We ran PBEsol on rutile-type SiO2 and found that its energy relative to the P6222 phase is 60.62 meV atom⁻¹.